First-principles data

According to r²SCAN+rVV10, one fluorine atom on suspended defect-free monolayer 1H-WSe2 (as landed) has a distance from the midplane of the sheet of 3.42 Å, a partial charge on F (Bader) of -0.59 e, a PAW-sphere magnetic moment of F of 0.27 μB, a nearest-neighbour F(guest)–Se(sheet) separation of 2.03 Å, a max. atomic displacement (sheet) of 0.03 Å and a total magnetic moment μ_tot (spin contribution) of 1 μB.
At the r²SCAN+rVV10 level, one Pb atom on a free-standing graphene monolayer with a divacancy and 4 substitutional O at its rim (adsorbed state, relaxed) (remark: this method missed its lab check) shows a distance from the sheet's mid-plane of 1.39 Å.
At the r²SCAN+rVV10 level, one F atom on free-standing graphene with a trivacancy (TS geometry for crossing the membrane) shows a distance from the midplane of the sheet of 0.01 Å, a partial charge on F (Bader) of -0.69 e, a PAW-sphere magnetic moment of F of 0.00 μB, a nearest-neighbour F(guest)–C(sheet) separation of 1.32 Å, a max. atomic displacement (sheet) of 0.04 Å and a sheet distortion energy ΔE_dist of 0.06 eV.
At the r²SCAN+rVV10 level, one Ti atom on a free-standing pristine PtS2 monolayer with the octahedral 1T structure (at the highest point of the minimum-energy path through the sheet) shows a distance from the sheet's mid-plane of 1.08 Å and a Hirshfeld moment on Ti of 0.00 μB.
At the r²SCAN+rVV10 level, one P atom on free-standing monolayer 1H-WSe2 with two Se vacancies, one in each face and as close as they can be (at the transition state for passing through) (remark: bonds of the sheet break open) shows a distance from the midplane of the sheet of 0.00 Å, a partial charge on P (Bader) of -0.71 e, a PAW-sphere magnetic moment of P of 0.04 μB, a nearest-neighbour P(guest)–W(sheet) separation of 2.26 Å, a max. atomic displacement (sheet) of 0.71 Å and a sheet distortion energy ΔE_dist of 4.10 eV.
According to r²SCAN+rVV10, one Br atom on a suspended h-BN monolayer with a V_B whose 3 rim atoms are O-substituted (as landed) has a distance from the midplane of the sheet of 2.72 Å, a partial charge on Br (Bader) of -0.23 e, a PAW-sphere magnetic moment of Br of 0.51 μB, a nearest-neighbour Br(guest)–N(sheet) separation of 2.70 Å, a max. atomic displacement (sheet) of 0.04 Å and a total magnetic moment μ_tot (spin contribution) of 1 μB.
According to r²SCAN+rVV10, one Hf atom on free-standing monolayer 1H-WSe2 with a vacancy of one W and all its six Se neighbours (at the transition state for passing through) has a distance from the sheet's mid-plane of 0.22 Å, an atoms-in-molecules (AIM) charge on Hf of 1.35 e, a Hirshfeld moment on Hf of 0.20 μB, a net spin magnetization of 2 μB, a shortest Hf-W distance of 3.07 Å and an E_def(sheet) of 0.90 eV.
According to r²SCAN+rVV10, one Br atom on free-standing graphene with a four-atom hole (one C and its three neighbours) whose 6 rim atoms each carry one H (TS geometry for crossing the membrane) has a distance from the midplane of the sheet of 0.31 Å, a partial charge on Br (Bader) of -0.12 e, a PAW-sphere magnetic moment of Br of 0.01 μB, a nearest-neighbour Br(guest)–C(sheet) separation of 1.97 Å, a max. atomic displacement (sheet) of 1.14 Å and a sheet distortion energy ΔE_dist of 2.11 eV.